Computed values

## wurtz-stannite Cu2HgSiS4, Pd at the Hg position (Pd_Hg), 1 out of 4
GGA-PBEsol results
calculated largest Eg near the Fermi energy: 0.555 eV
calculated HOMO-LUMO gap: 0.000 eV